DFT results

Calculations on ScGaAlInN4 (space group Pm) with MS-PBEl yield a calculated widest gap near the Fermi level of 1.946 eV and a calculated gap between filled and empty levels of 1.946 eV.

With r2SCAN0, we obtain for Te substituting for Hg in cinnabar (HgS) (space group P3221) (1 in 12) a calculated widest gap near the Fermi level of 2.253 eV and a calculated gap between filled and empty levels of 2.253 eV. As measured, undoped HgS (red HgS, P3121) has a band gap of 2.1 eV.

Calculations on a neutral N vacancy (next to 1 B) in Ga2BN3 (space group Imm2) (30-atom cell) with GW (G0W0@r2SCAN) yield a calculated widest gap near the Fermi level of 2.028 eV and a calculated gap between filled and empty levels of 1.057 eV.

With SG4, we obtain for Sn substituting for P (site 3 of 4) in Ga2AlP2As (space group P3m1) (1 in 12) a calculated widest gap near the Fermi level of 0.688 eV and a calculated gap between filled and empty levels of 0.000 eV.